DFT results

Task: estimate the vdW-DF3-opt1 result for Ag₆SbAsO₈ in P23, No. 195 (remark: doubtful: the cell and its end members may not have kept one structure).
Answer: energy of mixing from Ag3AsO4 and Ag3SbO4 in the P-43n structure 4.319 meV/atom